Calculated properties

Crystal & Symmetry & System & Functional & Remark & Result \\
\hline
initially bare (110) surface of rutile SnO$_2$ after exchanging 4.7 oxygen atoms per square nanometer for 2 fluorine atoms apiece & - & 1.29 nm² cell & r2SCAN+rVV10 & from a provisional projection; sensitive to the slab's thickness & mean F-Sn ICOHP for added fluorine bonded to 1 Sn -6.09 eV; mean ICOBI per F–Sn bond, added F with 1 Sn neighbours 0.60 \\
loss of PF$_3$ from adsorbed CoH(PF$_3$)$_4$, giving CoH(PF$_3$)$_3$* and PF$_3$*, on Si-terminated CoSi$_2$(111) already carrying 4.0 CH$_3$ per nm² & - & 1.49 nm² cell & r2SCAN+rVV10//rev-vdW-DF2 & the same calculation in rev-vdW-DF2 missed its lab check on clean surfaces' barriers; the barrier may be too high, as the path starts above the reactants' lowest state; the layer rearranges into a higher form than its reference, and a lower one may exist & activation energy from the adsorbed reactant 2.19 eV; TS energy vs. gas-phase reactant 1.75 eV; TS energy shift, covered minus clean surface, gas-referenced 0.46 eV \\
a-In-Ga-O (cation ratio In:Ga = 3:1) & - & In atom (with a share of the trapped electrons; neighbours O at 2.15, 2.17, 2.21 and 2.27 Å; nearest metal In at 3.02 Å; 1.74 Å from the defect) at an O vacancy holding one H (charge -1; as H on metal; the missing O was bonded to 4 In; nearest metals In at 1.7 Å, In at 2.3 Å, In at 2.4 Å, In at 2.7 Å and In at 3.2 Å) & HSE06 on r2SCAN geometries & such values missed their lab check, which had only other elements; a learned potential made the glass; it may ionize in a larger cell; metals trap two of the electrons, and in HSE06 such forms are almost never as stable as charge +1 & ¹¹⁵In NQCC (C_Q) -237 MHz; asymmetry parameter η of the electric field gradient tensor 0.69 \\
AuAl$_2$ & No. 225 & copper impurity atoms dissolved, rich limits set by the pure elements or spontaneous vacancies, ignoring other compounds & DFT-r2SCAN & this method missed its lab check; this route is in doubt & equilibrium activation energy for diffusion by the Al vacancy mechanism, relative to its most stable site (Au-rich limit) 2.17 eV; equilibrium E$_a$ for Al-vacancy-assisted diffusion from the ground-state site, Al-rich 4.54 eV \\
bare (100)-oriented germanium surface with asymmetric dimers in a primitive (2×2) pattern & - & surface Ge atom (bonded to 3 Ge, and to C of the adsorbate; 0.5 Å below the adsorbate-free surface's top heavy atom) beside intact adsorbed hexafluorobutadiene, coverage 0.78 per nm² & r2SCAN+rVV10 & - & minimum bond distance r$_{min}$(Ge–Ge) 2.44 Å; maximum Ge–Ge bond length 2.51 Å; surface–adsorbate Ge–C bond length 2.03 Å \\
Mo & No. 229 & Mn_Mo-H_i pair, 108-site supercell, 3.62 Å apart, sharing 1 host neighbour, H beside 4 Mo & DFT-r2SCAN & - & relaxation volume change ΔV$_{rel}$ on pairing 0.1 Å³; greatest distance moved by a host atom 0.09 Å; net Bader charge of manganese 0.27 e; shortest Mn-Mo interatomic distance 2.73 Å; displacement of Mn from the ideal lattice site 0.02 Å; net Bader charge of hydrogen -0.53 e \\
α-cristobalite SiO2(101) with 4.9 single silanols per nm² & - & band of the O-H stretch of hydrogen-bonded OH bonded to Si (the lower in wavenumber of 2 such; one mode per cell) at the reacting site after the step Sn-O-H* + HfCl4 → Sn-O-HfCl3* + HCl (earlier: SnCl4 binds at O-H and loses Cl as HCl, then H2O replaces the grafted group's Cl with OH, releasing HCl (three times)), 1.6 nm² cell & rev-vdW-DF2 & such values missed their lab check in r2SCAN+rVV10; the product may have lower forms & band position (harmonic approximation) 3450 cm^-1 \\
ZrO$_2$ with an amorphous structure & - & reaction Zr-O + HBr → Zr-Br + H-O of one molecule with one Zr-O bond, at one 2.18 Å bond picked as typical, with the attacked Zr bonded to 7 O, and the leaving O to 3 Zr at angles of 102° and 103° to the bond & r2SCAN+rVV10 & barely checked against measurements; a learned potential made the glass; other bonds change too; probably about 0.2 eV too low, to judge by coupled cluster on molecules; the search is unsure in glasses with a metal; the attacked bond doesn't fully break & transition-state energy relative to the gas-phase molecule and pristine glass 4.23 eV; energy barrier relative to the most stable pre-reaction complex at the bond 0.16 eV \\
BP (F-43m) with a substitutional carbon concentration of 1.3×10²¹ cm⁻³ (3.12% of the boron sublattice) & - & periodic array of neutral dopants, at the undoped r2SCAN lattice, no spin-orbit coupling & HSE06 on r2SCAN geometries & this method missed its lab check; the Fermi level is uncertain & E$_F$ − E$_V$ 2.118 eV \\
a-In-Ga-O (cation ratio In:Ga = 1:5) & - & O atom (bonded to 3 Ga; 3.04 Å from the defect) at an O vacancy (charge +2; the missing O was bonded to 4 Ga; nearest metals Ga at 2.1 Å, Ga at 2.3 Å, Ga at 2.4 Å, Ga at 2.7 Å and Ga at 3.1 Å) & HSE06 on r2SCAN geometries & such values missed their lab check; a learned potential made the glass; includes a lasting rearrangement of the glass & oxygen-17 quadrupolar coupling C_Q 5.54 MHz \\
WC & No. 187 & tungsten-site vanadium, rich limits set by the pure elements or spontaneous vacancies, ignoring other compounds & optB86b-vdW on r2SCAN geometries & not checked against measurements & defect formation energy of dissolved V, W-rich chemical potentials, bulk V reference 0.09 eV; defect formation energy of dissolved V, C-rich chemical potentials, bulk V reference -0.40 eV \\
4H-SiC & - & silicon-site vanadium complexed with a carbon self-interstitial, 4H polytype, charge 0, Cs symmetry, local vibrational mode: the 3rd highest of 3, mostly of atoms other than the defect's C, in a phonon gap & RPBE at r2SCAN's lattice & its lab check passed, but had no case like this & harmonic wavenumber ν̃ 654 cm^-1 \\
Mg-substituted rocksalt SrO (1 Mg_Sr per 16-f.u. cell) & - & stress-free, space group R3m, pseudocubic axes a ≤ b ≤ c, single domain at 0 K and fixed strain & DFT-PBEsol & the same calculation in r2SCAN+rVV10 missed its lab check & lowest eigenvalue of ε(0) 18.2; second-largest eigenvalue of the total (electronic + ionic) dielectric tensor 18.2; largest principal static dielectric constant 19.2 \\
ZrSiO4 & I41/amd & F on O's site next to F on O's site, charge +1, spin 1/2, about C2 symmetry, nucleus: Zr with 6 O at 2.14 to 2.33 Å and 2 F at 2.32 Å, with the most spin & r2SCAN on HSE06 geometries & this charge is never the stable one & net spin within the atom's Voronoi cell 0.704 electrons \\
nitrogen-vacancy–hydrogen complex near the interface of Si$_3$N$_4$-capped polar GaN & - & 6.0 Å into the GaN from interface 2, the N face, (000-1), of GaN against Si3N4 & DFT-HSE06 & one site in one model; the passivant doesn't stay bonded at the defect; not checked against measurements & E$_{bind}$ of H (isolated-atom reference, positive = stable against loss of the atom), same charge +2 with and without the atom 3.30 eV; energy gain upon attaching an isolated hydrogen atom with the electron chemical potential at the VBM of GaN 2.96 eV; E$_{bind}$(H) (isolated-atom reference, exothermic positive, E$_F$ at midgap of GaN) 2.00 eV \\
amorphous In-Ga-Zn oxide (In:Ga:Zn = 4:1:1) & - & O atom (bonded to 1 In and 3 Ga; 3.91 Å from the defect) at interstitial H (charge -1; as H on metal; nearest metals In at 1.9 Å, In at 2.0 Å, In at 2.7 Å, In at 2.9 Å and In at 3.5 Å) & DFT-r2SCAN & not checked against measurements; a learned potential made the glass; usually not the lowest form at this charge; without the cell's charged background, about 0.2 eV higher per unit of positive charge; with the core hole its sign may differ & ΔE$_B$(O 1s, initial state) with respect to the pristine-film O average 0.80 eV; initial-state oxygen 1s core-electron binding energy minus that of the same atom without the defect 0.01 eV \\
WCl$_6$ + H$_2$O$_2$ → W(OOH)Cl$_5$ + HCl protolysis transition state in the gas phase & - & singlet path & ωB97X-V & - & bond-forming H···Cl distance 1.46 Å; forming-bond H-Cl Mayer BO 0.62 \\
bulk CoO & Fm-3m & etch reaction CoO(s) + 2 H(Me2amd)(g) → Co(Me2amd)2(g) + H2O(g) (Me2amd = N,N'-dimethylacetamidinate) & r2SCAN+rVV10 & another spin state is close in energy & overall ΔE per removed atom 1.37 eV \\
amorphous multicomponent oxide with In, Ga and Zn cations in a mole ratio of 2:1:3 & - & Ga atom (bonded to 4 O at 1.81 to 1.89 Å), defect-free, quenched sample 6 & LAK on r2SCAN geometries & such values missed their lab check; a learned potential made the glass & C_Q(⁷¹Ga) 15.5 MHz \\
gaseous Ti(OtBu)4 & - & name: tetrakis(tert-butoxo)titanium & binary-encounter-Bethe (BEB) theory on Hartree-Fock orbitals with an ωB97M-V threshold & not checked against measurements & total ionization cross section at an incident electron energy of 10 eV 0.108 Å²; total ionization cross section at an incident electron energy of 12 eV 0.492 Å²; total ionization cross section at an incident electron energy of 15 eV 3.40 Å²; total ionization cross section at an incident electron energy of 20 eV 13.7 Å²; total ionization cross section at an incident electron energy of 30 eV 30.3 Å²; total ionization cross section at an incident electron energy of 50 eV 45.2 Å² \\
gas-phase reaction TiH(OMe)3 → Ti(OMe)3 + H & - & - & PBE0-D3(BJ) & not checked against measurements & ΔS(298 K, 1 bar) for the reaction 129 J/(mol K) \\
a-In-Zn-O (cation ratio In:Zn = 2:1) & - & Zn atom (bonded to 4 O; 3.68 Å from the defect) at an O vacancy (charge 0; the missing O was bonded to 4 In; nearest metals In at 1.7 Å, In at 2.4 Å, In at 2.5 Å, In at 2.8 Å and Zn at 3.7 Å) & LAK on r2SCAN geometries & such values missed their lab check; a learned potential made the glass; includes a lasting rearrangement of the glass; the sign means little, as η is near 1 & ⁶⁷Zn quadrupole coupling constant (C_Q) -15.6 MHz \\
loss of one H atom from adsorbed H$_2$O to the Rh(211) surface, leaving OH* and H*, at a CH$_2$CHCH$_2$ precoverage of 2.8 per nm² & - & 1.07 nm² cell & harmonic transition-state theory on optB88-vdW//rev-vdW-DF2 & the same calculation in rev-vdW-DF2 missed its lab check on clean surfaces' barriers; any barrier to entering the layer is left out & log10(reaction probability per collision from the gas) at 300 °C, site blocking by the layer ignored -4.0 \\
a-InGaZnO$_4$ terminated by OH at an areal density of 6.9 nm⁻² & - & band of the O-H stretch of hydrogen-bonded OH bonded to Ga and In (one mode per cell) at the reacting site before the step O-GaMe2* + H2O → O-GaMe(OH)* + CH4 (earlier: GaMe3 binds at O-H and loses Me as CH4), 1.2 nm² cell & r2SCAN+rVV10 & such values missed their lab check in r2SCAN+rVV10; one small patch, and a learned potential made the glass & band position (harmonic approximation) 3386 cm^-1; harmonic wavenumber ν̃ of the deuterated analogue (D instead of H) 2470 cm^-1 \\